r2SCAN+rVV10 gives CuPbAsS3 (Pmn2_1, #31) a net magnetic moment μ of 0.0 Bohr magnetons per atom.
HSEsol gives SnZrSe4 (Imm2, #44) a net magnetic moment μ of 0.0 Bohr magnetons per atom.
DFT (r2SCAN) predicts that Zn7La8GeC8 (Cm, #8) (remark: the magnetic order is undecided) has a net magnetic moment μ of 0.0 Bohr magnetons per atom.
DFT (r2SCAN) predicts that TiPb4O10 (P-1, #2) has a net magnetic moment μ of 0.0 Bohr magnetons per atom.
DFT (r2SCAN) predicts that GaAg2Ba (R-3m, #166) has a net magnetic moment μ of 0.0 Bohr magnetons per atom.
DFT (r2SCAN) predicts that Ti2V2SiC3 (P63/mmc) has a net magnetic moment μ of 0.0 Bohr magnetons per atom.
r2SCAN+rVV10 gives La4Al3O10 (I4/mmm) a net magnetic moment μ of 0.0 Bohr magnetons per atom.
r2SCAN+rVV10 gives In5Bi3 (I4/mcm) a net magnetic moment μ of 0.0 Bohr magnetons per atom.
r2SCAN+rVV10 predicts that ZrAu3 (Pmmn) has a net magnetic moment μ of 0.0 Bohr magnetons per atom.
DFT (r2SCAN) predicts that Pd3Mo2 (C2/m, #12) has a net magnetic moment μ of 0.0 Bohr magnetons per atom.
r2SCAN+rVV10 gives RbTlS4 (P4/nbm) a net magnetic moment μ of 0.0 Bohr magnetons per atom.
r2SCAN+rVV10 gives BaSe2 (barium diselenide) (C2/c, #15) a net magnetic moment μ of 0.0 Bohr magnetons per atom.
DFT (r2SCAN) gives beta-Al2TiO5 (Cmcm) a net magnetic moment μ of 0.0 Bohr magnetons per atom.
DFT (r2SCAN) predicts that BiSm2O2 (I4/mmm, #139) (remark: 4f moments left out) has a net magnetic moment μ of 0.0 Bohr magnetons per atom.
DFT (r2SCAN) predicts that monoclinic strontium iron tungstate has a net magnetic moment μ of 0.4 Bohr magnetons per atom.
DFT (r2SCAN) predicts that Al31RuO48 (R3) (remark: the magnetic order is undecided) has a net magnetic moment μ of 0.0 Bohr magnetons per atom.